Calculated properties

[optB88-vdW//r2SCAN+rVV10] clean TiN(100) surface, reaction [C4H9S]* + Mo(C6H6)2 → [C4H9S]Mo(C6H6)* + C6H6 at a full inhibitor layer of butanethiol (bound by BuSH → C4H9S* + ½ H2; 5.6 per nm²), 1.78 nm² periodic slab model (remark: not checked against measurements; a structure isn't fully relaxed; from a constrained structure, not a true saddle; its electronic state is in doubt; the reference layer relaxed to a lower form): saddle-point energy relative to the isolated reactants = 5.32 eV
[r2SCAN+rVV10] amorphous SiO₂ with 4.1 OH/nm², reaction [C2H5O]* + MoF6 → F* + [C2H5O]MoF5 at a full inhibitor layer of ethanol (bound by EtOH + OH* → C2H5O* + H2O; 3.4 per nm²), less one molecule per cell,, 1.45 nm² periodic slab model (remark: not checked against measurements; one patch of a glass that a learned potential made; the slab has a lower form): saddle-point energy relative to the isolated reactants = 0.69 eV, activation barrier relative to the adsorbed state = 1.05 eV, reaction energy before product desorption, relative to the separated reactants = -0.96 eV, overall energy change of reaction from isolated reactants to isolated products = -0.51 eV
[PBE0-D3(BJ) on r2SCAN+rVV10 geometries] borophosphosilicate glass with a 3:2:14 molar ratio of boron to phosphorus to silicon (model composition Si₂₈B₆P₄O₇₅), reaction Si-O + H2O → Si-OH + H-O of one molecule with one Si-O bond, minimum from a search over such bonds (remark: barely checked against measurements; the glass is a bond-switching model; probably about 0.2 eV too low, to judge by coupled cluster on molecules; the molecule may have easier ways to react): reaction barrier measured from the free molecule and the empty glass = 0.42 eV
[r2SCAN+rVV10] Ru(0001) (clean surface), reaction Ru(tmm)(CO)3 → C7H5O3Ru* + H* (by C-H scission; Ru(tmm)(CO)3 = tricarbonyl(trimethylenemethane)ruthenium) at a full inhibitor layer of trimethylamine (bound by NMe3 → C3H8N* + ½ H2; 3.2 per nm²), 1.57 nm² periodic slab model (remark: not checked against measurements): saddle-point energy relative to the isolated reactants = 0.52 eV, activation barrier relative to the adsorbed state = 1.22 eV, change in transition-state energy on inhibition, inhibited minus uninhibited, most favourable site on each surface = 4.15 eV, reaction energy before product desorption, relative to the separated reactants = 0.01 eV
[r2SCAN+rVV10] a-Si₃N₄ with 4.3 NH₂/nm² and 4.3 NH/nm², reaction Ru(tmm)(CO)3 → Ru(tmm)(CO)2* + CO (Ru(tmm)(CO)3 = tricarbonyl(trimethylenemethane)ruthenium) at a full inhibitor layer of 2,2,6,6-tetramethyl-3,5-heptanedione (enol) (bound by Hthd + NH2* → C11H19O2* + NH3; 1.7 per nm²), less one molecule per cell,, 1.16 nm² periodic slab model (remark: not checked against measurements; its edge-sharing tetrahedra may be unusually reactive; one patch of a glass that a learned potential made; the reference layer relaxed to a lower form; the slab has a lower form): saddle-point energy relative to the isolated reactants = 1.14 eV, activation barrier relative to the adsorbed state = 1.91 eV, change in transition-state energy on inhibition, inhibited minus uninhibited, most favourable site on each surface = 0.22 eV, reaction energy before product desorption, relative to the separated reactants = 0.58 eV, overall energy change of reaction from isolated reactants to isolated products = 0.84 eV
[r2SCAN+rVV10] bare Cu(111), reaction [C2H5O]* + Hf(NEtMe)4 → NEtMe* + [C2H5O]Hf(NEtMe)3 (Hf(NEtMe)4 = tetrakis(ethylmethylamido)hafnium) at a full inhibitor layer of ethanol (bound by EtOH → C2H5O* + ½ H2; 4.7 per nm²), less one molecule per cell,, 1.48 nm² cell (remark: not checked against measurements): saddle-point energy relative to the isolated reactants = 0.21 eV, activation barrier relative to the adsorbed state = 1.17 eV, reaction energy before product desorption, relative to the separated reactants = -0.95 eV, overall energy change of reaction from isolated reactants to isolated products = -0.12 eV
[r2SCAN+rVV10] W(110) (clean surface), reaction HfCpCl3 → C5H4Cl3Hf* + H* (by C-H scission; HfCpCl3 = trichloro(cyclopentadienyl)hafnium) at a full inhibitor layer of acetic acid (bound by AcOH → C2H3O2* + ½ H2; 7.4 per nm²), less one molecule per cell,, 1.48 nm² periodic slab model (remark: not checked against measurements; from a constrained structure, not a true saddle): saddle-point energy relative to the isolated reactants = 3.31 eV, activation barrier relative to the adsorbed state = 3.73 eV, change in transition-state energy on inhibition, inhibited minus uninhibited, most favourable site on each surface = 6.21 eV
[r2SCAN+rVV10] amorphous Al₂O₃ with 7.2 OH/nm², reaction [C6H6N]* + Ru(EtCp)2 → EtCp* + [C6H6N]Ru(EtCp) (Ru(EtCp)2 = bis(ethylcyclopentadienyl)ruthenium) at a full inhibitor layer of aniline (bound by aniline + OH* → C6H6N* + H2O; 4.5 per nm²), 1.11 nm² periodic slab model (remark: not checked against measurements; a surface atom is drawn up, over an unknown barrier; an inhibitor lifts off the surface, over an unknown barrier; from a constrained structure, not a true saddle; one patch of a glass that a learned potential made; the slab has a lower form): saddle-point energy relative to the isolated reactants = 5.47 eV, activation barrier relative to the adsorbed state = 6.16 eV
[RPBE//r2SCAN+rVV10] Mo(110) (clean surface), reaction Mo(cht)(CO)3 → Mo(cht)(CO)2* + CO* (Mo(cht)(CO)3 = tricarbonyl(cycloheptatriene)molybdenum), 1.12 nm² periodic slab model (remark: r2SCAN+rVV10 missed its lab check on barriers; a higher saddle may lie on the way): saddle-point energy relative to the isolated reactants = -2.03 eV
[optB88-vdW//r2SCAN+rVV10] amorphous HfO₂ with 6.7 OH/nm², reaction O-H* + Hf(NMe2)4 → O-Hf(NMe2)3* + HNMe2 (Hf(NMe2)4 = tetrakis(dimethylamido)hafnium) at a full inhibitor layer of (dimethylamino)trimethylsilane (bound by SiMe3(NMe2) + H* → SiC3H9* + C2H7N; 2.5 per nm²), less one molecule per cell,, 1.19 nm² periodic slab model (remark: not checked against measurements; from a constrained structure, not a true saddle; one patch of a glass that a learned potential made): saddle-point energy relative to the isolated reactants = -1.10 eV, change in transition-state energy on inhibition, inhibited minus uninhibited, most favourable site on each surface = 0.91 eV
[r2SCAN+rVV10] amorphous TiO₂ with 4.1 OH/nm², reaction O-H* + Ru(tmm)(CO)3 → O-Ru(CO)3(tmm·H)* (Ru(tmm)(CO)3 = tricarbonyl(trimethylenemethane)ruthenium) at a full inhibitor layer of bis(dimethylamino)dimethylsilane (bound by SiMe2(NMe2)2 + H* → SiC4H12N* + C2H7N; 2.0 per nm²), 1.46 nm² periodic slab model (remark: not checked against measurements; an unconfirmed saddle; one patch of a glass that a learned potential made): saddle-point energy relative to the isolated reactants = 0.91 eV, activation barrier relative to the adsorbed state = 1.53 eV, change in transition-state energy on inhibition, inhibited minus uninhibited, most favourable site on each surface = 0.62 eV
[r2SCAN on r2SCAN+rVV10 geometries] hydrogenated amorphous silicon carbonitride (a-SiCN:H, 39 at.% H, Si₃₆N₂₂C₂₈H₅₄ cell), reaction Si-H + H2S → Si-SH + H2 of one molecule with one Si-H bond, at one 1.49 Å bond picked as typical, with the attacked Si bonded to H at 1.49, N at 1.73, N at 1.78 and C at 1.95 Å, and the leaving H to 1 Si (remark: barely checked against measurements; the glass is a bond-switching model; probably about 0.2 eV too low, to judge by coupled cluster on molecules): reaction barrier measured from the free molecule and the empty glass = 2.10 eV, activation energy relative to the molecule's lowest-energy state next to the bond = 2.29 eV